DFT results

La2Ni4P3 [I-4m2], (100) surface, 7.9 Å film | r²SCAN | surface energy: 1.51 J/m2
La5Pd5Zn2 [C2/m], neutral La vacancy (10-fold site), 36-atom cell | r²SCAN | mean outward shift of the defect site's first shell of neighbours: -0.647 Å | largest shift of a host atom: 2.215 Å
CsSnFBr2 [P-1], neutral Br interstitial, 30-atom cell | r²SCAN | net spin moment of the cell: 1 μB | largest spin moment on one atom: 0.149 μB
CrAsSe [Pca21], neutral Se vacancy, 24-atom cell | MN12-SX | calculated widest gap near the Fermi level: 0.633 eV | calculated gap between filled and empty levels: 0.633 eV | net spin moment of the cell: 24 μB | largest spin moment on one atom: 3.561 μB